DFT results

HSE12s gives EuBi2O4Cl (P4/mmm) a maximum local spin moment of 5.984 μB.

r²SCAN+D3(BJ) gives an isolated sheet of ordered ZrS1.75Se0.25 (Cm) (3 layers) a cleavage energy Ecl of 0.4 J/m².